DFT results

Formula & Space group & Functional & Remark & Formation energy [eV/atom] \\
\hline
intermetallic Ca$_3$Sn & #221 & GGA-PBEsol & - & -0.49 \\
intermetallic Sr$_2$BaCd & #99 & SevenNet-0 (machine-learned potential) & - & -0.21 \\
intermetallic CaScCu$_2$Ga$_2$ & #164 & r²SCAN & - & -0.50 \\
lead germanide (Pb$_3$Ge$_5$) & #25 & HSE & - & 0.22 \\
Cd1 Se4 Te1 Zn4 & #160 & HSE & - & -0.76 \\
BaCaAu2Ag2 & P-3m1 & WC & doubtful: it includes the strain energy of another functional's geometry & -0.51 \\
Cs2RbI3 & P-3m1 & AM05 & doubtful: it includes the strain energy of another functional's geometry & -1.60 \\
zirconium vanadium arsenide (ZrVAs) & #139 & SevenNet-l3i5 (machine-learned potential) & - & -0.84 \\
lanthanum yttrium copper germanide (LaYCuGe) & #38 & GGA-PBEsol & - & -0.54 \\
Hf3MoC4 & Pm-3m & r²SCAN & - & -0.84 \\
As1 Au2 O8 P1 Sr2 & #38 & HSE & - & -1.81 \\
Ta3Cu & Cmmm & HSE & doubtful: it includes the strain energy of another functional's geometry & 0.09 \\
sodium aluminum sulfide (NaAlS$_2$) & #122 & DFT-LDA & - & -1.37 \\
alpha-WP$_2$ & - & DFT-LDA & doubtful: it includes the strain energy of another functional's geometry & -0.49 \\
Hg7 S2 Se3 Te2 & #160 & WC & doubtful: it includes the strain energy of another functional's geometry & -0.22 \\
Al1 N1 P1 Tl1 & #26 & GGA-PBEsol & - & -0.21 \\
intermetallic Sc$_3$Ga & #221 & r²SCAN & - & -0.34 \\
intermetallic VPd$_2$Ag & #69 & r²SCAN & - & -0.15 \\
nickel aluminum silicide (Ni$_5$Al$_4$Si) & #123 & HSE & - & -0.67 \\
BaCa3Pb8 & R32 & GGA-PBEsol & - & -0.18 \\
Al2 As3 In2 P1 & #160 & HSE & doubtful: it includes the strain energy of another functional's geometry & -0.47 \\
palladium indium sulfide (Pd$_3$In$_2$S$_2$) & #166 & r²SCAN & - & -0.56 \\
AgLaCuGa2 & I-4m2 & AM05 & - & -0.42 \\
Ba1 Ca1 La1 Nb1 O6 & #8 & WC & - & -3.07 \\
Hf4MoPd & P4/mmm & HSE & doubtful: it includes the strain energy of another functional's geometry & -0.19 \\
cadmium aluminum chloride (CdAlCl$_4$) & #2 & r2SCAN+D3(BJ) & - & -1.57 \\
intermetallic Ca$_2$Ag$_3$Au$_3$Ga$_4$ & #44 & PET-MAD-S 1.6 (machine-learned potential) & - & -0.40 \\
hafnium tantalum niobium carbide (Hf$_2$TaNbC$_4$) & #10 & r²SCAN & - & -0.96 \\
Al1 As3 In3 N1 & #8 & MS-PBEl & - & -0.15 \\
tin silicide (SnSi$_2$) & #141 & GGA-PBEsol & - & 0.13 \\
As1 B1 Ga3 N3 & #156 & r2SCAN+SOC & - & -0.18 \\
Hf1 S1 Te1 & #186 & SCAN+rVV10 & - & -1.33 \\